| Formula | Symmetry | System | Method | Remark | Result |
|---|---|---|---|---|---|
| RuFe<sub>2</sub>Pd | P4/mmm | +1.5% biaxial strain in the (100) plane | MACE-MPA-0 (machine-learned potential) | not the ground state | strain energy 1.312 meV atom⁻¹; average of the two in-plane principal stresses (tension taken as positive) 1.170 GPa |
| Ta<sub>2</sub>Nb<sub>4</sub>AsP<sub>5</sub> | Cm | +2% uniaxial strain along [010], other dimensions held | GGA-PBEsol | - | strain energy 6.397 meV atom⁻¹; uniaxial stress (+ tensile, − compressive) 6.601 GPa |
| Sn<sub>3</sub>PO<sub>4</sub>F<sub>3</sub> | R3 | +1.6% uniaxial strain along [1-100] | MACE-MPA-0 (machine-learned potential) | - | strain energy 0.305 meV atom⁻¹; uniaxial stress (+ tensile, − compressive) 0.322 GPa |
| TiNbAlC | P-3m1 | +1.5% biaxial strain in the (0001) plane | PET-MAD-S 1.6 (machine-learned potential) | - | strain energy 5.884 meV atom⁻¹; average of the two in-plane principal stresses (tension taken as positive) 4.419 GPa |
| Ti<sub>2</sub>TaVSi<sub>4</sub> | Pmmm | +1.2% uniaxial strain along [100] | PET-OMat-S (machine-learned potential) | - | strain energy 0.916 meV atom⁻¹; uniaxial stress (+ tensile, − compressive) 1.678 GPa |
| Ta2WMoAl12 | Pmmm | +4.5% shear strain between [001] and [010] | PET-OMAD-S (machine-learned potential) | - | strain energy 8.525 meV atom⁻¹; shear stress 3.947 GPa |
| InAl<sub>2</sub>N<sub>3</sub> | Cmc2<sub>1</sub> | -1.5% uniaxial strain along [001] | GGA-PBEsol | - | strain energy 1.898 meV atom⁻¹; uniaxial stress (+ tensile, − compressive) -3.317 GPa |
| HfZr<sub>3</sub>O<sub>8</sub> | P-4m2 | +1.5% biaxial strain in the (001) plane | GGA-PBE | - | strain energy 8.174 meV atom⁻¹; average of the two in-plane principal stresses (tension taken as positive) 7.648 GPa |
| rock-salt CrN | - | -3% uniaxial strain along [111] | GGA-PBE | not the ground state; doubtful | strain energy 5.741 meV atom⁻¹ |
| WMoO<sub>6</sub> | Amm2 | +2.25% shear strain between [010] and [001] | vdW-DF-C09 | - | strain energy 1.321 meV atom⁻¹; shear stress 1.336 GPa |
| SrCaTi<sub>2</sub>O<sub>6</sub> | P4mm | +1.2% biaxial strain in the (001) plane | MACE-MPA-0 (machine-learned potential) | - | strain energy 2.899 meV atom⁻¹; average of the two in-plane principal stresses (tension taken as positive) 3.233 GPa |
| MgZn<sub>5</sub>Se<sub>3</sub>Te<sub>3</sub> | P3m1 | +1.12% shear strain between [11-20] and [0001] | vdW-DF-cx | - | strain energy 0.147 meV atom⁻¹; shear stress 0.152 GPa |
| Ge<sub>3</sub>Si<sub>3</sub>N<sub>8</sub> | Imm2 | -4.5% uniaxial strain along [100], other dimensions held | GGA-PBE | doubtful | strain energy 34.71 meV atom⁻¹ |
| Sn<sub>3</sub>Ge<sub>4</sub>Se<sub>4</sub>Te<sub>3</sub> | R3m | +1.6% biaxial strain in the (0001) plane | GGA-PBEsol | - | strain energy 3.415 meV atom⁻¹; average of the two in-plane principal stresses (tension taken as positive) 1.358 GPa |
| Mo2CoS4 | C2/m | -2.25% biaxial strain in the (010) plane | MACE-MPA-0 (machine-learned potential) | - | strain energy 10.10 meV atom⁻¹; average of the two in-plane principal stresses (tension taken as positive) -4.745 GPa |
| α-SnO | - | +1.5% biaxial strain in the (001) plane | r2SCAN+rVV10 | - | strain energy 4.122 meV atom⁻¹; average of the two in-plane principal stresses (tension taken as positive) 2.741 GPa |